Computed values

When the etch step (*Si)3Si(CH3) + HF(g) → (*Si)2SiF(CH3) + *SiH (HF breaking the Si-Si back bond) on CH₃-Si(111) (every atop Si site bearing one CH₃) (in-plane cell area of 1.15 nm²) is calculated with HSE06-D3(BJ)//r2SCAN+rVV10 (remark: not checked against measurements), the adsorption energy before reaction (negative if bound) is -0.13 eV and the reaction energy (from the separated reactants to the product) is 0.33 eV.